First-principles data

crystal; symmetry; case; theory; wavenumber of the lowest-lying optical phonon at the Brillouin zone centre (negative if imaginary) [cm⁻¹]
PbGeSO6; No. 149; -; MACE-MPA-0 (machine-learned potential); 78.26
C5H8F4N2O; No. 15; pressurized to 1 GPa; r2SCAN+D3(BJ); 24.55
C10H12N2; No. 9; pressurized to 1.5 GPa; r2SCAN+D3(BJ); 18.25
MoRuCo; P21/m; -; DFT-PBEsol; 160.9
YSc2InN4; No. 47; -; optB88-vdW; 65.83
Ca2Cu2Cr2TeS5; No. 6; -; DFT-PBEsol; 66.91
NbIr2Fe; No. 63; -; MACE-MPA-0 (machine-learned potential); 71.80
BaSr5O6; C2/m; -; rigid-ion Morse (force field); 100.7